First-principles data

We ran DFT-HSE06 on a substitutional zinc impurity at the germanium site in zincblende GeSi (F-43m, no. 216) and found that its closest zinc–silicon distance, charge state 0 is 2.32 Å, its displacement of Zn from the lattice site in charge state 0 is 0.06 Å, its closest zinc–silicon distance, charge state -1 is 2.33 Å, its displacement of Zn from the lattice site in charge state -1 is 0.01 Å, its closest zinc–silicon distance, charge state -2 is 2.33 Å and its displacement of Zn from the lattice site in charge state -2 is 0.04 Å. When an extra Co atom in amorphous SiO2 (charge 0, mean over cells' lowest sites) is calculated with DD-PBE0 on r2SCAN geometries (remark: not checked against measurements; a learned potential made the glass; an electronic state is unsure; this method may prefer other sites), the incorporation energy relative to an isolated Co atom is -0.13 eV. When 7 atomic layers of N-terminated rocksalt TaN(111) between MnP-type NiSi(010) leads (stacking sequence from the bottom, 3:10:3 surface-cell match, coherency strain at most 2.3%, relative azimuthal rotation of close-packed rows between neighbours 7° then 7°) is calculated with DFT-PBEsol (remark: the same calculation in r2SCAN missed its lab check; an idealized interface; a layer is distorted or partly rebuilt), the adhesive work between TaN and the NiSi above it is 1.80 J m⁻². We ran r2SCAN+rVV10 on the reaction S-H* + HfCl4 → S-HfCl3* + HCl (first ligand exchange) on Ge(100)-(2×1) with SH-Ge-Ge-H dimers, all oriented the same way along the row (surface cell area 1.28 nm²) (remark: this method missed its lab check on barriers; no saddle was found) and found that its surface reaction barrier from the adsorbed reactant, E_act is 1.06 eV and its max(Ej − Ei) over all states i and later states j of the reaction path, including the desorbed state is 1.06 eV. We ran one-shot HSE06 on r2SCAN+rVV10 orbitals and geometries on a freestanding (110)-oriented rutile TiO2 (P42/mnm) film 4 cation layers thick (2×1 supercell, 4 HF adsorbed on each surface per 38 Å² cell) (remark: this method missed its lab check; some molecules are loosely bound and turn easily; sensitive to the arrangement of H; the k-mesh can miss a band edge) and found that its E_vac − E_VBM(bulk) averaged over both surfaces is 8.92 eV. We ran B2GP-PLYP-D3(BJ)//ωB97X-D3(BJ) on the NCO⁻ + SiH2 fragmentation channel in DEA to gaseous SiH2(NCO) (remark: not checked against measurements) and found that its thermochemical threshold Eth(0 K) is 0.59 eV. We ran RPBE on a single fluorine adatom on the clean tantalum-terminated (0001) surface of θ-TaN (remark: not checked against measurements) and found that its atomic adsorption energy with respect to the isolated atom (negative means binding) is -5.440 eV. When the gas-phase protolysis ZrF4 + HI → ZrF3I + HF is calculated with r2SCAN-D4//ωB97X-D3(BJ) (remark: the same calculation in ωB97M-V missed its lab check on activation energies; the saddle lies below the separated products), the singlet TS enthalpy relative to isolated reactants (T = 298 K) is 17.1 kJ mol⁻¹. When a gain peak (mostly the Ge-H stretch of GeH3 bonded to Si) in the infrared difference spectrum (after less before, reacting groups only, field normal to the surface, 20 cm-1 line width) of the step GeH4(g) → GeH3* + H* (at the two atoms of one dimer (bare Si and bare Si)) on clean Si0.25Ge0.75(001)-2×1 (2.5 nm² supercell) is calculated with r2SCAN+rVV10 (remark: not checked against measurements; this method's intensities are noisy on Si and Ge, and weak ones by twofold or more; the product may have lower forms), the increase in infrared intensity per cell (equivalent single line of the same height) is 31 km/mol. We ran LC-ωPBE-D3(BJ)/SMD//B3LYP-D4 with no outer waters and a literature proton hydration energy on the aqueous half-reaction [TiCl(H2O)5]³⁺ + e⁻ ⇌ [TiCl(H2O)5]²⁺ (remark: the same calculation in ωB97M-V/SMD missed its lab check; the method's mean absolute error on like measurements is 0.44 V) and found that its standard electrode potential vs SHE is 2.23 V. We ran ωB97M-V/SMD//B3LYP-D4 on the first transition state in the aqueous cleavage of the Ge-O bond of GeCl3-OGeH3 (a cluster model of GeO2) by acid hydrolysis with H3O⁺ (3 further explicit waters, etchant at 1 mol/L, associative path; at this point: Ge-O forms) and found that its bond order (Wiberg) of the Ge–O linkage to the departing fragment is 0.77, its intrinsic atomic orbital (IAO) charge on the Ge center is 1.24 e, its IAO charge on the leaving O is -0.88 e and its forming-bond Ge–O Wiberg index is 0.17. We ran transition-state theory on rev-vdW-DF2//r2SCAN+rVV10 (no better than guessing on published processes) on the initial uptake of MoO2Cl2 after the inhibitor butanethiol (100 Pa; a layer with a one-molecule gap in each cell wherever it stays) on amorphous MoO3 (a proxy for native Mo oxide) versus amorphous HfO2 at OH coverages of 4.1 and 6.7 nm⁻² respectively (at 10 Pa precursor) (remark: this method missed its lab check on sticking probabilities; first steps on ideal surfaces, not a film's selectivity; one patch of a glass that a learned potential made; the limits are for a further step that takes 1 s or no time; this approach missed its lab check on selectivity; uptake on oxidised Mo is rough) and found that its lower bound on log10 of the oxidized Mo:HfO2 uptake-rate ratio at 250 °C is -7.1 and its upper limit of log10 of the uptake rate on oxidised Mo over that on HfO2 at 250 °C is -1.0. When a Ga atom (bonded to 4 O; 3.12 Å from the defect) at an O vacancy holding two H (charge 0; as two H on metals; the missing O was bonded to 2 In and 1 Ga; nearest metals Ga at 1.9 Å, In at 2.1 Å, In at 2.2 Å, Ga at 3.6 Å and In at 3.7 Å) in amorphous In-Ga-O with In:Ga = 1:1 is calculated with DFT-r2SCAN (remark: such values missed their lab check; a learned potential made the glass), the ⁷¹Ga quadrupole coupling C_Q (eQV_zz/h) is -5.9 MHz and the electric field gradient asymmetry parameter is 0.87. When the gas-phase ion-pair formation e⁻ + WO(OMe)2 → WO(OMe)⁻ + OCH3⁺ (rearranged) + e⁻ is calculated with ωB97M-V//ωB97X-D3(BJ) (remark: not checked against measurements; a ground state's spin is unsure), the thermochemical threshold Eth(0 K) is 10.58 eV. We ran DFT-r2SCAN on defect complex of an oxygen vacancy and an added fluorine atom near the a-HfO2/a-In3GaZn2O8 heterointerface (d_int = 0.5 Å (in a-In3GaZn2O8, from interface #1)) (remark: one site in one model; not checked against measurements) and found that its binding energy (positive if bound) relative to interstitial F 5.4 Å into the amorphous In3GaZn2O8, Fermi level at the CBM of amorphous In3GaZn2O8 is 2.50 eV. When gaseous LiMe (name: methyllithium) is calculated with B2GP-PLYP-D3(BJ)//ωB97X-D3(BJ) (remark: not checked against measurements; more diffuse functions might bind the anion more), the adiabatic EA is 0.32 eV and the vertical detachment energy (VDE) of the anion is 0.30 eV. We ran binary-encounter-Bethe (BEB) theory on Hartree-Fock orbitals with an ωB97M-V threshold on gaseous ZrF4(CO) (name: carbonyltetrafluorozirconium) (remark: not checked against measurements; its ionization threshold is unsure; Hartree-Fock's electronic state may differ from DFT's) and found that its Maxwell-averaged electron ionisation rate coefficient ⟨σv⟩ at Te = 2 eV is 1.2e-17 m³/s, its Maxwell-averaged electron ionisation rate coefficient ⟨σv⟩ at Te = 3 eV is 2.6e-16 m³/s, its Maxwell-averaged electron ionisation rate coefficient ⟨σv⟩ at Te = 5 eV is 3.6e-15 m³/s and its Maxwell-averaged electron ionisation rate coefficient ⟨σv⟩ at Te = 10 eV is 3.3e-14 m³/s. When the appearance of H⁺ from gaseous GeH2(CF3) under electron impact (co-products: GeH(CF3) + 2 e⁻) is calculated with CCSD(T)//ωB97X-D3(BJ) (remark: not checked against measurements), the thermochemical threshold Eth(0 K) is 15.91 eV. We ran DFT-r2SCAN on interstitial Ar in CuAl2 (I4/mcm) (under 1 bar of Ar, if no compound forms) (remark: not checked against measurements; the small cell strains the interstitial, raising its energy) and found that its log10 of the equilibrium concentration of dissolved Ar in atoms per host atom at 100 °C is -90.9, its log10 of the equilibrium concentration of dissolved Ar in atoms per host atom at 400 °C is -53.4 and its log10 of the equilibrium concentration of dissolved Ar in atoms per host atom at 800 °C is -36.0. We ran DFT-HSE06 on Hf adsorbed on free-standing single-layer 2H-MoSe2 (remark: such values missed their lab check) and found that its (2+/+) double donor level above the valence band is -0.14 eV, its (2+/+) double donor level below the conduction band is 2.12 eV and its (+2/+1) charge transition level relative to the vacuum level is -5.86 eV. When the reaction Ru(acac)3* + O* → Ru(acac)2* + CH3C(O)2CHC(CH3)O* on Ru(0001) precovered with 5.0 O per nm² (1.59 nm² cell, acac: acetylacetonate) is calculated with harmonic transition-state theory on rev-vdW-DF2 (remark: this method missed its lab check on clean surfaces' barriers; the barrier may be far too high, as the path may not begin at the reactant's lowest pose; the barrier may be too low, as DFT didn't follow the whole path; DFT didn't follow the whole path; may be too fast, as any rise to the separated fragments isn't counted), the log10 of the forward rate coefficient in s⁻¹ per surface site at 200 °C, for unit coverages of the reactants is -5.8, the log10 of the forward rate coefficient in s⁻¹ per surface site at 300 °C, for unit coverages of the reactants is -2.6 and the log10 of the forward rate coefficient in s⁻¹ per surface site at 400 °C, for unit coverages of the reactants is -0.3. We ran r2SCAN on r2SCAN+rVV10 geometries on a surface O atom (bonded to Hf, and to Hf of the adsorbate; accepting an H bond from O; level with the adsorbate-free surface's top heavy atom) beside the adsorbed product of the step O-H* + HfCp(NMe2)3 → O-Hf(C5H5)(NMe2)2* + HNMe2 on hydroxylated monoclinic HfO2(-111), with 2.3 terminal OH and 2.3 bridging OH per nm² (coverage 0.76 per nm²) (remark: the product may have lower forms) and found that its ground-state q_Bader(O) is -1.24 e and its QTAIM charge of O in the presence of the core hole, including the hole's charge is -0.76 e. When an In atom (bonded to 5 O; 3.90 Å from the defect) at an O vacancy (charge +2; the missing O was bonded to 1 In and 2 Ga; nearest metals In at 1.9 Å, Ga at 2.0 Å, Ga at 2.1 Å, In at 3.3 Å and In at 3.4 Å) in amorphous In-Ga-O with In:Ga = 1:2 is calculated with DFT-r2SCAN (remark: not checked against measurements; a learned potential made the glass; includes a lasting rearrangement of the glass; without the cell's charged background, about 0.2 eV higher per unit of positive charge; with the core hole its sign may differ), the initial-state contribution to the In 1s binding energy shift from the average over In atoms in the defect-free film is -0.07 eV and the initial-state contribution to the In 1s binding energy shift, referenced to the same atom with no defect present is 0.04 eV. We ran RPBE ΔSCF on r2SCAN+rVV10 geometries on an F atom (in F5W; bonded to W; F-W 1.91 Å; one of 3 alike) of reacted WF6 (split into F5W (on Si) and F (on Si)) on bare NiSi(010), in the setting Pnma, whose b is the shortest axis (coverage 0.89 per nm²) (remark: not checked against measurements; the thin slab distorts; the surface is metastable, as it has a lower form; other products may be lower) and found that its BE(F 1s) + Φ(adsorbate-free surface) − BE(F 1s, F bonded to W in WF6 gas) is -4.30 eV.